crystal & space group & lab value & method & calculated band gap [eV] \\
\hline
wurtzite ZnSe & P63mc & band gap = 2.8 eV (wurtzite, 0 K, direct) & r2SCAN meta-GGA & 1.92 \\